{"formula": "Ti-doped Σ7 (0001) twist grain boundary in hcp Ru", "case": "1 solute atom per 1.33 nm²", "xc": "r2SCAN meta-GGA", "remark": "not checked against measurements", "solute segregation energy at the fracture surface, lowest-energy site of both surfaces, relative to a substitutional site in bulk Ru (negative means attraction to the surface) [eV]": -0.51}